Simulation summary

| Compound | Space group | System | Theory | Remark | Result |
|---|---|---|---|---|---|
| As2ScSm | R-3m | - | DFT (PBEsol) | - | mass density 6.314 g/cm^3; average nearest-neighbor distance 2.793 Å; lattice constant a 4.007 Å; unit-cell parameter c 19.59 Å; mean As–neighbor distance (6 nearest neighbors) 2.834 Å |
| CoFe2Ni | Imm2 | - | DFT (LDA) | - | magnetic moment per atom 1.55 Bohr magnetons per atom |
| LaLuO8V2 | I-4m2 | 1 + 1 superlattice | WC | doubtful: it includes the strain energy of another functional's geometry | formation enthalpy -3.19 eV atom⁻¹ |
| MoRuSi | P-6m2 | - | mBEEF | - | formation enthalpy -0.32 eV atom⁻¹ |
| Eu2KO4Rb | P2/m | 1 + 1 superlattice | DFT (r2SCAN) | - | magnetic moment per atom 1.50 Bohr magnetons per atom |
| Y2Si3Ge3 | C2/m | 2 + 2 superlattice | HISS | - | calculated Eg 0.00 eV |
| Ag2CuNiIn4 | P-6m2 | 2 + 2 superlattice | SOGGA | - | formation enthalpy 0.06 eV atom⁻¹ |
| ordered Mg0.75Zn0.25S | P-43m | - | WC | - | optical absorption threshold at 10 per micron 3.812 eV; R at 589 nm 16.54 %; real part of the complex refractive index at 589 nm 2.371; extinction coefficient at 589 nm 0.000; real part of the complex refractive index at 193 nm 2.086; extinction coefficient at 193 nm 1.827 |
| H2S2Sr | - | 2D sheet, two layers, turned 180°, H over S | PBEsol+D3(BJ) | - | CBM depth below vacuum 1.42 eV |
| L12 Ni3Mn | Pm-3m | - | DFT (r2SCAN) | doubtful: it includes the strain energy of another functional's geometry | formation enthalpy -0.20 eV atom⁻¹ |
| VWC2 | Imm2 | - | PBEsol+DMFT | - | calculated Eg 0.00 eV |
| PbTi3 | Pm-3n | - | hybrid DFT (HSE06) | doubtful: the cells may be in different spin or electronic states, so their differences needn't come from the stated change | formation enthalpy -0.19 eV atom⁻¹ |